Simulation summary

1. Mo in Im-3m, No. 229, B_i-O_i defect pair, 108-site cell, d(B–O) = 3.54 Å, 1 host neighbor in common, CN(B–Mo) = 6, CN(O–Mo) = 5: r2SCAN meta-GGA relaxation volume change ΔV_rel on pairing -0.1 Å³, max. displacement of a matrix atom 0.48 Å, q_Bader(B) -0.98 e, d_min(B-Mo) 1.97 Å, q_Bader(O) -1.26 e, d_min(O-Mo) 1.97 Å